First-principles data

PBEsol run on HfZnAl2 (P4/mmm, tetragonal) finished: bulk elastic modulus = 115 GPa
HSE06 run on Cu2Ti3Nb2O12 (P-1, triclinic), non-spin-polarized finished: theoretical minimum direct band gap = 1.73 eV, crystallographic density Dx = 4.64 g/cm3
vdW-DF-cx run on HfNb2S9 (P21/m, monoclinic) finished: mean atomic volume = 18.2 Å³ per atom
r2SCAN run on SrCdSn2O6 (10-17) (R3, rhombohedral) finished: surface formation energy = 0.95 J/m^2
strained cells' stresses (r2SCAN+rVV10) run on Ag3Au3Sn10P12 (R3m), temperature: 600, bands: hse06, carriers: holes, doping: 19 finished: longitudinal modulus M passed to AMSET = 109 GPa
r2SCAN+rVV10 run on indium monoselenide (Pnma, orthorhombic) finished: crystallographic density Dx = 5.49 g/cm3, formation energy with respect to competing phases = 18 meV atom⁻¹, E_coh = 3.30 eV per atom [expt.: InSe (phase not stated): density 5.55 g/cm³]
r2SCAN run on BaHgGeTe4 (Ama2, orthorhombic) finished: net spin moment = 0.00 μB/atom
harmonic phonons in HSE06 (as a correction to r2SCAN's) run on chalcopyrite cadmium germanium phosphide (I-42d, tetragonal) finished: average phonon frequency (HSE06) = 226 cm^-1, harmonic ZPVE at the HSE06 level = 42.0 meV atom⁻¹, lowest HSE06 vibrational wavenumber among modes doubling the primitive unit cell (imaginary modes listed as negative) = 57 cm^-1, maximum phonon frequency (HSE06) = 404 cm^-1
r2SCAN run on CsVW2N6 (100) (I41/a, tetragonal) finished: VBM depth below vacuum = 5.73 eV
HSE06 run on LiBa2AgB2S6 (P21/c) finished: theoretical minimum direct band gap = 3.46 eV, crystallographic density Dx = 3.49 g/cm3, formation energy with respect to competing phases = 27 meV atom⁻¹
r2SCAN run on ScHfPS2 (P3m1, trigonal) finished: shear modulus G = 18 GPa, elastic modulus = 46 GPa
the Bethe-Salpeter equation (on r2SCAN's bands) run on K2P2TeO8 (P4bm, tetragonal), gap: G0W0 finished: S1 exciton binding energy (BSE) = 1.665 eV, splitting between the lowest singlet and the lowest bright exciton = 364 meV, energy difference ΔE between the first non-dark singlet state and the lowest singlet state = 364 meV, singlet–triplet energy gap ΔEST = 503.8 meV
HSE06 run on CuTaO3 (R-3c, rhombohedral), temperature: 300 finished: largest principal value of the lattice thermal conductivity tensor at 300 K (HSE06, phonon BTE) = 6.30 W m-1 K-1, average isotopically pure lattice thermal conductivity at 300 K (BTE, HSE06) = 5.69 W m-1 K-1, Γ_4ph/Γ_total of heat-carrying modes (300 K, BTE, HSE06) = 17.9 %, phonon mean free path at 50% cumulative lattice thermal conductivity at 300 K (BTE, HSE06) = 10.4 nm, κL along a at 300 K (HSE06, BTE) = 5.36 W m-1 K-1, b-axis lattice thermal conductivity at 300 K (HSE06, phonon BTE) = 5.36 W m-1 K-1
r2SCAN, from the Fermi surface run on CsNi2Te2 (I4/mmm) finished: average plasma frequency = 2.99 eV
HSE06 run on SrPb4SeS4 (I4/m) finished: theoretical minimum direct band gap = 1.65 eV
r2SCAN+rVV10 run on In3As2P (Cmc21, orthorhombic) finished: shear modulus G = 30 GPa, elastic modulus = 77 GPa